According to TPSS, SnGe2O6 [No. 5] (+2% (010) biaxial strain, out-of-plane dimension fixed) (remark: doubtful) has a m_h* (harmonic average over directions) of 5.477 m₀.
According to GLLB-SC, Sb2SSeTe [No. 160] ((0001)-plane biaxial strain: +0.75%) (remark: doubtful) has a m_h* (harmonic average over directions) of 0.784 m₀.
According to r2SCAN+rVV10, LaPd2Ge2 [I4/mmm] has a ΔH_f of -0.9 eV per atom.
According to vdW-DF, Cu3IrW2Ti2 [No. 107] has a V/N of 15 A^3/atom.